Relaxed structures from a DFT study of Nb on Si's site at the Si core of the 90° Shockley partial in SiC (F-43m)

They can include metastable forms and reference structures, such as a clean host or a free molecule. Learned potentials proposed many of the starting structures, and made any amorphous part.

The defect in the dipole's cell (C288NbSi287, net moment 1 μB), relaxed in r2SCAN:
576
Lattice="15.0888 -15.1411 0.0158 16.9147 15.1411 -0.0209 0 0 12.3218" pbc="T T T"
C 15.715 -12.928 0.015
Si 17.463 -12.285 0.019
C 12.055 -10.418 0.013
C 17.398 -10.399 0.012
Si 13.838 -9.781 0.013
Si 19.149 -9.741 0.008
C 8.442 -7.884 0.02
C 13.824 -7.888 0.007
Si 15.608 -7.255 0.006
Si 10.241 -7.244 0.007
C 20.927 -5.378 0.004
Si 22.699 -4.782 0.02
Si 6.613 -4.689 0.016
C 22.752 -2.897 0.021
C 27.847 -2.915 0.007
C 6.551 -2.782 0.014
Si 2.883 -2.195 0.018
C 2.627 -0.308 0.04
Si 0.818 0.321 0.009
Si 6.109 0.386 0.04
C 27.269 2.157 0.007
C 5.887 2.264 -0.003
Si 29.045 2.828 -0.003
C 18.15 4.734 -0.003
C 23.547 4.681 0.029
C 12.866 4.773 -0.005
Si 25.351 5.329 0.006
Si 14.629 5.381 -0.004
Si 19.947 5.355 0.003
C 9.34 7.252 -0.004
C 14.637 7.259 0.002
C 19.968 7.256 0.002
Si 11.105 7.858 0.017
Si 16.402 7.89 -0.002
Si 21.759 7.89 0.009
C 11.082 9.72 0.045
C 16.366 9.777 -0.004
C 21.739 9.797 0
Si 12.829 10.358 0.004
Si 18.131 10.41 -0.005
C 18.037 12.3 -0.011
Si 14.473 12.908 -0.016
Si 23.541 2.756 0.065
Si 24.522 -2.321 0.169
C 25.056 -0.498 0.606
C 26.591 -0.493 1.317
C 13.055 -12.937 1.549
C 20.034 -10.365 1.538
C 11.131 -7.891 1.55
C 16.492 -7.887 1.546
C 21.776 -7.876 1.54
Si 12.931 -7.257 1.548
Si 18.261 -7.25 1.545
Si 23.546 -7.286 1.55
C 12.966 -5.359 1.545
C 18.292 -5.369 1.54
Si 20.065 -4.751 1.543
Si 9.369 -4.672 1.521
Si 14.77 -4.731 1.541
C 20.148 -2.868 1.535
C 14.874 -2.84 1.538
C 9.405 -2.748 1.478
Si 21.922 -2.27 1.55
Si 16.689 -2.206 1.532
Si 11.318 -2.142 1.504
C 22.169 -0.38 1.486
C 11.623 -0.299 1.514
C 16.925 -0.32 1.516
Si 13.398 0.321 1.502
Si 18.75 0.31 1.492
Si 30.177 0.311 1.514
Si 8.589 0.501 1.513
C 3.267 2.228 1.541
C 13.618 2.217 1.525
C 18.953 2.198 1.523
C 8.413 2.355 1.524
Si 15.406 2.845 1.53
Si 20.788 2.804 1.53
Si 4.986 2.908 1.533
C 15.487 4.735 1.536
C 20.843 4.709 1.541
C 26.243 4.664 1.541
C 10.211 4.801 1.541
Si 6.697 5.41 1.518
Si 11.986 5.381 1.54
Si 17.269 5.366 1.537
C 17.289 7.259 1.539
Si 13.747 7.874 1.544
Si 19.071 7.89 1.541
C 13.714 9.751 1.547
C 19.044 9.788 1.538
Si 15.464 10.396 1.536
Si 20.825 10.431 1.54
C 15.374 12.281 1.525
Si 17.113 12.93 1.527
C 16.893 14.82 1.523
Si 14.817 -12.297 1.555
C 14.741 -10.409 1.552
Si 11.132 -9.807 1.555
Si 16.507 -9.772 1.551
Si 7.544 -7.235 1.562
C 23.542 -5.44 1.557
C 7.549 -5.302 1.554
Si 25.292 -4.834 1.623
C 3.834 -2.811 1.562
Si 26.966 -2.328 1.554
Si 5.623 -2.144 1.579
C 5.361 -0.254 1.618
Si 3.491 0.344 1.569
Si 26.269 2.726 1.553
Si 10.187 2.946 1.557
Si 22.651 5.327 1.568
C 11.987 7.245 1.553
C 22.666 7.25 1.551
C 25.263 -2.992 1.714
C 24.382 2.107 1.656
Si 23.917 0.233 1.867
C 19.541 -0.335 3.048
C 29.281 -0.337 3.014
Si 21.335 0.269 3.014
Si 27.403 0.264 2.964
C 15.719 -12.929 3.094
Si 17.467 -12.287 3.1
C 12.052 -10.426 3.091
C 17.397 -10.404 3.092
Si 13.836 -9.786 3.09
Si 19.15 -9.759 3.088
C 8.441 -7.889 3.099
C 13.825 -7.892 3.086
C 19.132 -7.888 3.084
Si 15.608 -7.258 3.085
Si 20.894 -7.269 3.082
Si 10.238 -7.238 3.088
C 15.646 -5.369 3.079
C 20.903 -5.413 3.083
C 10.257 -5.313 3.078
Si 22.668 -4.841 3.089
Si 12.079 -4.706 3.081
Si 17.43 -4.736 3.079
Si 6.649 -4.649 3.101
C 22.675 -3.016 3.086
C 27.85 -2.902 3.102
C 12.154 -2.809 3.079
C 17.533 -2.849 3.072
C 6.641 -2.682 3.107
Si 2.872 -2.199 3.095
Si 14.006 -2.191 3.072
Si 19.321 -2.223 3.071
Si 8.584 -2.144 3.065
C 2.633 -0.308 3.093
C 9.059 -0.33 3.07
C 14.241 -0.304 3.069
Si 0.828 0.321 3.075
Si 10.836 0.332 3.053
Si 16.069 0.321 3.062
C 11 2.234 3.07
C 16.269 2.21 3.066
C 21.653 2.156 3.093
C 27.244 2.162 3.066
C 5.815 2.355 3.09
Si 12.777 2.85 3.07
Si 18.074 2.838 3.065
Si 29.034 2.817 3.063
Si 7.556 2.98 3.065
C 12.84 4.733 3.078
C 18.153 4.733 3.074
C 23.544 4.68 3.129
C 7.573 4.823 3.063
Si 25.351 5.325 3.088
Si 9.339 5.41 3.079
Si 14.613 5.361 3.077
Si 19.951 5.355 3.08
C 14.627 7.244 3.082
C 9.337 7.261 3.082
C 19.974 7.262 3.08
Si 11.107 7.851 3.1
Si 16.395 7.881 3.079
Si 21.769 7.9 3.087
C 11.091 9.703 3.127
C 16.361 9.77 3.076
C 21.76 9.824 3.081
Si 12.827 10.36 3.093
Si 18.125 10.405 3.075
C 18.03 12.295 3.068
Si 14.467 12.916 3.057
Si 6.016 0.507 3.24
Si 23.53 2.756 3.184
Si 24.356 -2.345 3.265
C 23.842 -0.512 3.73
C 22.302 -0.5 4.4
Si 8.076 0.506 4.356
C 26.735 -0.38 4.549
C 13.041 -12.941 4.626
Si 14.811 -12.304 4.633
C 14.737 -10.414 4.631
C 20.027 -10.361 4.641
Si 11.151 -9.786 4.632
Si 16.505 -9.776 4.632
C 11.142 -7.88 4.626
C 16.49 -7.89 4.626
C 21.774 -7.87 4.627
Si 12.937 -7.253 4.623
Si 18.258 -7.255 4.624
Si 23.545 -7.276 4.637
Si 7.543 -7.239 4.641
C 12.972 -5.358 4.615
C 18.287 -5.376 4.62
C 23.543 -5.423 4.643
C 7.548 -5.31 4.639
Si 20.058 -4.764 4.62
Si 9.367 -4.679 4.635
Si 14.774 -4.73 4.616
C 20.134 -2.891 4.615
C 3.806 -2.836 4.631
C 9.401 -2.759 4.643
C 14.88 -2.841 4.607
Si 21.904 -2.326 4.607
Si 26.96 -2.271 4.632
Si 5.572 -2.153 4.642
Si 11.295 -2.155 4.639
Si 16.69 -2.205 4.609
C 16.92 -0.319 4.599
Si 13.417 0.335 4.627
Si 18.729 0.314 4.59
Si 30.156 0.308 4.574
C 3.251 2.227 4.634
C 13.628 2.219 4.611
C 18.94 2.204 4.609
C 8.428 2.323 4.58
Si 15.414 2.844 4.608
Si 20.769 2.818 4.616
Si 26.339 2.805 4.638
Si 4.971 2.912 4.639
Si 10.189 2.903 4.605
C 15.488 4.733 4.615
C 20.835 4.718 4.625
C 26.279 4.708 4.624
C 10.21 4.771 4.609
Si 22.644 5.337 4.649
Si 6.692 5.414 4.61
Si 11.981 5.371 4.622
Si 17.27 5.363 4.615
C 11.985 7.237 4.635
C 17.287 7.254 4.618
C 22.662 7.255 4.632
Si 13.746 7.867 4.624
Si 19.067 7.884 4.62
C 13.716 9.742 4.626
C 19.036 9.778 4.616
Si 15.463 10.396 4.616
Si 20.814 10.417 4.619
C 15.372 12.286 4.603
Si 17.113 12.93 4.606
C 16.894 14.823 4.589
Si 25.3 -4.823 4.682
C 25.278 -2.972 4.738
C 5.16 -0.288 4.701
C 11.566 -0.267 4.673
Si 3.418 0.333 4.658
C 24.556 2.141 4.741
Si 24.988 0.259 4.953
C 7.798 -0.293 6.026
Si 21.508 0.261 6.042
C 12.197 -2.832 6.145
Si 14.033 -2.2 6.149
Si 19.333 -2.219 6.146
Si 8.319 -2.149 6.115
C 14.293 -0.316 6.14
C 19.627 -0.337 6.092
C 29.364 -0.34 6.13
Si 16.087 0.32 6.137
Si 27.569 0.263 6.083
C 16.274 2.21 6.149
C 21.686 2.158 6.134
C 11.068 2.346 6.149
Si 18.074 2.841 6.149
Si 7.582 2.942 6.125
C 7.574 4.796 6.139
Si 9.341 5.393 6.147
Si 14.473 12.907 6.145
C 15.71 -12.929 6.178
Si 17.458 -12.286 6.184
C 12.056 -10.419 6.174
C 17.395 -10.399 6.175
Si 13.838 -9.783 6.172
Si 19.145 -9.741 6.172
C 8.443 -7.887 6.181
C 13.826 -7.891 6.165
C 19.136 -7.868 6.167
Si 15.608 -7.256 6.165
Si 10.243 -7.249 6.168
Si 20.903 -7.248 6.166
C 15.645 -5.366 6.159
C 20.925 -5.376 6.166
C 10.275 -5.342 6.157
Si 22.697 -4.779 6.18
Si 6.6 -4.702 6.178
Si 12.094 -4.723 6.155
Si 17.431 -4.733 6.159
C 22.751 -2.895 6.181
C 27.847 -2.916 6.168
C 6.522 -2.811 6.178
C 17.536 -2.845 6.151
Si 2.875 -2.198 6.18
C 2.617 -0.31 6.207
Si 0.813 0.32 6.173
Si 6.034 0.356 6.21
C 27.269 2.156 6.168
C 5.87 2.255 6.163
Si 23.541 2.755 6.225
Si 29.046 2.827 6.158
Si 12.822 2.897 6.152
C 18.15 4.733 6.157
C 23.547 4.68 6.19
C 12.864 4.765 6.161
Si 25.351 5.327 6.167
Si 14.627 5.377 6.158
Si 19.947 5.353 6.164
C 9.337 7.247 6.156
C 14.635 7.255 6.164
C 19.965 7.251 6.163
Si 11.103 7.855 6.177
Si 16.399 7.887 6.159
Si 21.754 7.884 6.17
C 11.081 9.718 6.206
C 16.363 9.774 6.157
C 21.73 9.785 6.161
Si 12.828 10.356 6.165
Si 18.127 10.407 6.156
C 18.031 12.297 6.151
Si 24.522 -2.321 6.329
Si 10.909 0.497 6.271
C 25.056 -0.498 6.766
Si 8.815 0.507 7.338
C 26.591 -0.492 7.477
C 9.415 -2.745 7.616
C 22.167 -0.379 7.646
C 8.452 2.323 7.641
C 13.055 -12.938 7.712
Si 14.816 -12.298 7.718
C 14.74 -10.41 7.714
C 20.031 -10.368 7.702
Si 11.132 -9.809 7.716
Si 16.506 -9.772 7.714
C 11.132 -7.895 7.711
C 16.491 -7.886 7.707
C 21.774 -7.877 7.702
Si 12.933 -7.263 7.705
Si 23.542 -7.282 7.706
Si 7.545 -7.236 7.723
Si 18.26 -7.249 7.707
C 12.972 -5.368 7.697
C 18.291 -5.368 7.702
C 23.54 -5.437 7.715
C 7.551 -5.303 7.712
Si 9.372 -4.672 7.673
Si 14.773 -4.733 7.699
Si 20.064 -4.749 7.704
C 20.146 -2.866 7.696
C 3.825 -2.816 7.724
C 14.882 -2.841 7.694
Si 21.921 -2.269 7.711
Si 26.965 -2.328 7.715
Si 11.346 -2.163 7.67
Si 16.695 -2.204 7.69
Si 5.61 -2.149 7.741
C 11.762 -0.306 7.7
C 16.939 -0.318 7.671
Si 3.481 0.341 7.742
Si 13.506 0.323 7.697
Si 18.758 0.311 7.65
Si 30.177 0.311 7.678
C 3.263 2.227 7.707
C 13.647 2.218 7.69
C 18.957 2.2 7.683
Si 26.268 2.725 7.714
Si 15.424 2.848 7.692
Si 20.791 2.804 7.691
Si 4.984 2.902 7.694
Si 10.204 2.95 7.677
C 15.494 4.737 7.697
C 20.844 4.709 7.702
C 26.243 4.663 7.702
C 10.218 4.801 7.695
Si 22.652 5.327 7.729
Si 6.694 5.407 7.677
Si 11.99 5.384 7.7
Si 17.273 5.367 7.698
C 11.988 7.247 7.714
C 17.29 7.259 7.7
C 22.667 7.25 7.712
Si 13.748 7.875 7.705
Si 19.07 7.89 7.701
C 13.715 9.752 7.708
C 19.041 9.786 7.699
Si 15.464 10.396 7.698
Si 20.821 10.428 7.7
C 15.373 12.281 7.687
Si 17.112 12.929 7.69
C 16.894 14.82 7.689
Si 25.291 -4.833 7.783
C 5.328 -0.261 7.803
C 24.381 2.107 7.817
C 25.263 -2.991 7.874
Si 23.916 0.234 8.028
C 9.11 -0.288 9.034
Si 27.403 0.265 9.126
Si 19.15 -9.759 9.249
C 13.825 -7.893 9.247
C 19.132 -7.887 9.246
Si 15.607 -7.257 9.246
Si 20.894 -7.27 9.243
Si 10.238 -7.238 9.247
C 15.645 -5.368 9.241
C 20.902 -5.413 9.244
C 10.26 -5.314 9.233
Si 22.667 -4.84 9.25
Si 12.088 -4.724 9.233
Si 17.429 -4.734 9.241
C 22.674 -3.015 9.247
C 12.177 -2.842 9.223
C 17.532 -2.847 9.234
Si 14.026 -2.194 9.235
Si 19.321 -2.221 9.233
Si 8.611 -2.112 9.186
C 14.313 -0.308 9.245
C 19.542 -0.333 9.212
C 29.281 -0.336 9.176
Si 0.83 0.322 9.244
Si 10.896 0.318 9.214
Si 16.106 0.321 9.23
Si 21.335 0.27 9.176
C 11.019 2.239 9.205
C 16.283 2.211 9.23
C 27.244 2.162 9.227
C 5.837 2.346 9.246
Si 18.082 2.841 9.229
Si 29.034 2.817 9.225
Si 12.795 2.853 9.226
Si 7.586 2.952 9.183
C 12.846 4.738 9.237
C 18.157 4.736 9.235
C 7.582 4.806 9.211
Si 25.351 5.325 9.25
Si 9.338 5.426 9.218
Si 14.619 5.364 9.237
Si 19.954 5.358 9.242
C 14.63 7.247 9.243
C 9.334 7.271 9.235
C 19.977 7.264 9.241
Si 16.397 7.883 9.24
Si 21.772 7.904 9.247
C 16.362 9.772 9.238
C 21.765 9.828 9.24
Si 18.127 10.407 9.237
C 18.031 12.296 9.231
Si 14.467 12.917 9.219
C 15.72 -12.928 9.258
Si 17.468 -12.287 9.264
C 12.052 -10.426 9.253
C 17.397 -10.404 9.255
Si 13.835 -9.786 9.252
C 8.442 -7.888 9.26
Si 6.657 -4.641 9.258
C 27.85 -2.9 9.263
C 6.653 -2.673 9.259
Si 2.874 -2.199 9.259
C 2.637 -0.308 9.27
C 21.654 2.157 9.255
Si 23.53 2.757 9.346
C 23.544 4.68 9.29
Si 11.108 7.856 9.258
C 11.091 9.706 9.287
Si 12.828 10.362 9.254
Si 24.355 -2.345 9.426
Si 6.041 0.495 9.393
C 23.842 -0.511 9.891
Si 8.178 0.509 10.409
C 22.301 -0.5 10.562
C 11.675 -0.354 10.734
C 26.734 -0.38 10.71
Si 30.156 0.308 10.736
C 8.459 2.335 10.734
Si 10.199 2.982 10.702
C 10.212 4.821 10.748
C 13.041 -12.94 10.787
Si 14.811 -12.302 10.795
C 14.736 -10.413 10.794
C 20.034 -10.363 10.799
Si 11.15 -9.784 10.794
Si 16.504 -9.775 10.793
C 11.141 -7.878 10.787
C 16.489 -7.889 10.788
C 21.779 -7.876 10.784
Si 12.937 -7.254 10.786
Si 18.258 -7.254 10.785
Si 23.546 -7.275 10.796
Si 7.545 -7.234 10.801
C 12.972 -5.361 10.778
C 18.286 -5.375 10.782
C 23.543 -5.422 10.803
C 7.554 -5.301 10.798
Si 20.058 -4.764 10.782
Si 25.301 -4.822 10.842
Si 9.373 -4.669 10.786
Si 14.773 -4.731 10.78
C 20.133 -2.891 10.778
C 3.821 -2.827 10.792
C 14.881 -2.842 10.775
C 9.42 -2.738 10.783
Si 21.904 -2.326 10.769
Si 26.96 -2.271 10.793
Si 11.339 -2.176 10.78
Si 16.692 -2.204 10.775
Si 5.594 -2.146 10.799
C 16.931 -0.318 10.775
Si 3.446 0.335 10.826
Si 13.436 0.316 10.786
Si 18.734 0.315 10.759
C 3.266 2.228 10.793
C 13.629 2.215 10.771
C 18.943 2.205 10.774
Si 15.416 2.844 10.769
Si 20.77 2.819 10.78
Si 26.339 2.806 10.8
Si 4.987 2.911 10.79
C 15.491 4.735 10.776
C 20.837 4.721 10.787
C 26.279 4.709 10.785
Si 22.645 5.34 10.811
Si 6.701 5.406 10.761
Si 11.991 5.388 10.777
Si 17.273 5.365 10.776
C 11.989 7.249 10.794
C 17.29 7.257 10.779
C 22.665 7.259 10.793
Si 13.751 7.874 10.784
Si 19.071 7.888 10.781
C 13.719 9.747 10.787
C 19.042 9.783 10.777
Si 15.465 10.398 10.777
Si 20.821 10.424 10.778
C 15.373 12.288 10.765
Si 17.114 12.932 10.767
C 16.893 14.823 10.753
C 25.278 -2.971 10.899
C 5.214 -0.279 10.876
C 24.556 2.141 10.902
Si 24.987 0.26 11.114
C 8.01 -0.247 12.195
Si 21.508 0.26 12.206
Si 27.568 0.264 12.244
Nb 10.392 0.579 12.189
C 19.138 -7.869 12.326
Si 20.906 -7.25 12.324
C 15.644 -5.365 12.323
C 10.271 -5.333 12.318
Si 12.092 -4.722 12.321
Si 17.43 -4.733 12.321
C 12.194 -2.839 12.314
C 17.535 -2.845 12.316
Si 8.366 -2.157 12.283
Si 14.024 -2.2 12.315
Si 19.332 -2.22 12.309
C 14.278 -0.318 12.314
C 19.628 -0.337 12.259
C 29.363 -0.339 12.29
Si 16.075 0.32 12.307
C 16.267 2.21 12.313
C 21.686 2.158 12.296
C 11.042 2.471 12.285
Si 18.07 2.841 12.311
Si 7.59 2.948 12.288
Si 12.823 2.903 12.308
C 7.583 4.798 12.299
Si 9.345 5.402 12.309
